When the reaction Al(acnac)* + 2 F* → Al vacancy + AlF2(acnac)(g) (acnac = 4-iminopent-2-en-2-olate) at a top Al atom (originally bonded to 3 O and 3 F) on fluorinated α-Al$_{2}$O$_{3}$(0001) with 15.3 F/nm² (A = 1.37 nm² per surface cell) is calculated with rev-vdW-DF2//r²SCAN+rVV10 (remark: not checked against measurements), the ΔE$_{des}$ of the etch product is 1.70 eV.